Calculated properties

Formula & Symmetry & Functional & Remark & Energy relative to the composition-weighted average of SnS and SnSe in their P21/m forms [meV per atom] \\
\hline
ordered SnSe0.5S0.5 & Pm, No. 6 & LAK & doubtful: it includes the strain energy of another functional's geometry & 5.23 \\